Simulation summary

With HSE06 on r2SCAN geometries, we obtain for a Zn atom (bonded to 4 O; 3.12 Å from the defect) at interstitial H (charge -1; as a hydroxyl; nearest metals Zn at 2.3 Å, Zn at 2.3 Å, Zn at 2.5 Å, Zn at 2.5 Å and In at 2.6 Å) in amorphous InZnO_x (In/Zn = 1/5) (remark: such values missed their lab check; a learned potential made the glass; it may ionize in a larger cell; metals trap two of the electrons, and in HSE06 such forms are almost never as stable as charge +1) a ⁶⁷Zn quadrupolar coupling constant C_Q of 36.7 MHz.